Cs1 K1 O6 Ta2 (space group Fm-3m) | DFT-PBEsol (remark: doubtful: the cell and its end members may not have kept one structure) | mixing energy relative to KTaO3 and CsTaO3 in the Pm-3m structure: 12.55 meV atom⁻¹